First-principles data

* CuZrSi2 (space group P4/nmm, #129): AM05 calculated E_gap 0.0 eV